| Formula | Case | Theory | Remark | Bader charge of the attacked Mg [e] | Bader charge of the leaving O [e] |
|---|---|---|---|---|---|
| MgSiO₃ (amorphous) | reaction Mg-O + HF → Mg-F + H-O of one molecule with one Mg-O bond, at one 1.86 Å bond picked for a low transition state, with the attacked Mg bonded to 5 O, and the leaving O to 1 Si and 1 Mg at an angle of 148° to the bond, before the molecule comes | r²SCAN+rVV10 | a learned potential made the glass | 1.70 | -1.60 |
| CaMgSi₂O₆ (amorphous) | reaction Mg-O + H2O → Mg-OH + H-O of one molecule with one Mg-O bond, at one 1.91 Å bond picked as typical, with the attacked Mg bonded to 4 O, and the leaving O to 1 Si, 1 Mg and 1 Ca at angles of 98° and 142° to the bond, before the molecule comes | r²SCAN+rVV10 | a learned potential made the glass | 1.68 | -1.61 |